DFT results

ordered Mg₀.₂Cd₀.₄Hg₀.₄S in R3m | revTPSS | conduction-band effective mass: 0.09 m₀
magnesium zinc chloride MgZn₂Cl₆ in C2/m | HSE06 hybrid DFT | conduction-band effective mass: 0.42 m₀
C₃H₁₂GaN in R3m, at p = 4 GPa | rVV10 (remark: doubtful) | conduction-band effective mass: 1.71 m₀
magnesium aluminum oxide MgAl₂O₄ in R3m | HSE06 hybrid DFT | conduction-band effective mass: 0.42 m₀